rock-salt TiN (Fm-3m), -3.6% uniaxial strain along [111], other dimensions held | TPSS | density of states within about 0.2 eV of the Fermi level: 0.397 states/eV per atom | mean Fermi velocity: 7.331 10⁵ m/s | energy relative to the unstrained cell: 21.73 meV/atom | uniaxial stress, positive in tension: -19.40 GPa
Cu3Au-type Pt3In | PBE | density of states within about 0.2 eV of the Fermi level: 0.778 states/eV per atom | mean Fermi velocity: 3.845 10⁵ m/s | Drude plasma energy (mean over directions): 4.775 eV | resistivity times mean free path, ρλ (mean over directions): 9.803 10⁻¹⁶ Ω m²
SnSi4CGe4 (Cm) | GFN1-xTB (tight binding) | density of states within about 0.2 eV of the Fermi level: 0.090 states/eV per atom
ZnTlGe (P63mc) | PBE | density of states within about 0.2 eV of the Fermi level: 0.418 states/eV per atom
Ge2SiC (P3m1) | rev-vdW-DF2 | density of states within about 0.2 eV of the Fermi level: 0.420 states/eV per atom | mean Fermi velocity: 6.087 10⁵ m/s
CoPt2Ni (P3m1), -3% biaxial strain in the (0001) plane | WC | density of states within about 0.2 eV of the Fermi level: 1.146 states/eV per atom | mean Fermi velocity: 3.397 10⁵ m/s | spin polarisation near the Fermi level: -65.93 % | largest spin moment on one atom: 1.931 μB
Ga2Sb2SeTe5 (Cm) | r2SCAN+rVV10 | density of states within about 0.2 eV of the Fermi level: 0.325 states/eV per atom
MgCu4Sn (F-43m), -0.75% uniaxial strain along [110] | BLYP (remark: doubtful) | density of states within about 0.2 eV of the Fermi level: 0.142 states/eV per atom